BaPd3P2 (space group C2/m, monoclinic) by r²SCAN → occupation n_5p per Ba atom 6.0, Ba 5p-band center vs. EF (occupied states) -13.63 eV, occupation n_4d per Pd atom 9.2, Pd 4d-band center vs. EF (occupied states) -3.55 eV, occupation n_3p per P atom 3.9, P 3p-band center vs. EF (occupied states) -3.81 eV
ScFe2CoC (space group P4/mmm, tetragonal) by r²SCAN → dNN(Co–C) 1.93 Å, dNN(Fe–C) 1.95 Å, dNN(Sc–Fe) 2.75 Å
ScGaCr2O6 (space group R3) by r2SCAN+U shifted to the HSE06 gap → ordinary refractive index at 589 nm 2.15, refractive index along the c axis at 589 nm 2.13
RhSnS (space group P21/c, monoclinic) by r²SCAN → average electron effective mass 2.20 m_e
Ba2Pt2In3 (space group C2/m) by r²SCAN → occupation n_5p per Ba atom 5.9, Ba 5p-band center vs. EF (occupied states) -13.96 eV, occupation n_5d per Pt atom 9.2, Pt 5d-band center vs. EF (occupied states) -3.06 eV, occupation n_5s per In atom 1.3, In 5s-band center vs. EF (occupied states) -5.60 eV
Ti3Ni2Rh2 (space group C2/m, monoclinic) by r²SCAN → elastic stiffness constant C46 -17.0 GPa
TbTl (space group Pm-3m, cubic) by r²SCAN → bulk elastic modulus 61 GPa
V3Mo(PO4)6 (space group P1, triclinic) by r2SCAN+U → elastic stiffness constant C24 -9.5 GPa, elastic stiffness constant C25 -3.9 GPa, elastic stiffness constant C26 -5.5 GPa, elastic stiffness constant C34 -0.8 GPa, elastic stiffness constant C35 -5.3 GPa, elastic stiffness constant C36 -1.5 GPa
PdTi2S4 (space group C2/m, monoclinic) by r²SCAN → elastic stiffness constant C44 39.3 GPa, elastic stiffness constant C55 38.1 GPa, elastic stiffness constant C66 34.2 GPa, elastic stiffness constant C15 0.5 GPa, elastic stiffness constant C25 -3.6 GPa, elastic stiffness constant C35 -20.4 GPa
NaSc(BH4)4 (space group Cmcm, orthorhombic) by r²SCAN → conduction-band density-of-states effective mass 2.8 m_e, 300 K effective density of conduction-band states NC 1.2e+20 cm⁻³, splitting between the lowest and second-lowest conduction bands 0.00 eV, mh* 4.2 m_e, hole density-of-states effective mass 3.5 m_e, effective density of states at the valence band edge at 300 K 1.7e+20 cm⁻³
Ce2HTe2F (space group P-6m2, hexagonal) by r²SCAN → occupation n_5d per Ce atom 1.7, centroid of the occupied Ce 5d PDOS (E_VBM = 0) -3.56 eV, occupation n_4f per Ce atom 1.2, centroid of the occupied Ce 4f PDOS (E_VBM = 0) -0.50 eV, occupation n_1s per H atom 1.2, centroid of the occupied H 1s PDOS (E_VBM = 0) -3.20 eV
LaTa2Ru3 (space group P4/mmm, tetragonal) by r²SCAN (remark: metallic, and in good metals electrons carry most of the heat) → B/G 2.32, longitudinal sound velocity 4.70 km s⁻¹, shear-wave speed cs 2.46 km s⁻¹, average speed of sound 2.75 km s⁻¹, T_Debye 313 K, κL,min 0.78 W m⁻¹ K⁻¹